When Ca3Ag2In9 (space group Immm) is calculated with r2SCAN, the bare conduction-electron plasma energy Ep is 3.43 eV, the unscreened plasma energy (minimum over polarisation directions) is 2.63 eV, the lowest plasmon energy is 11.35 eV, the −ε1/ε2 at 633 nm is 0.23, the solar absorptance αs (opaque) is 34 % and the luminous transmittance of a 10 nm thick film is 15 %. We ran r2SCAN on YSc3Ir2 (space group Pmc2_1) and found that its bare conduction-electron plasma energy Ep is 1.95 eV, its unscreened plasma energy (minimum over polarisation directions) is 1.86 eV, its lowest plasmon energy is 12.45 eV, its solar absorptance αs (opaque) is 48 %, its luminous transmittance of a 10 nm thick film is 29 % and its width of the hyperbolic region is 0.00 eV.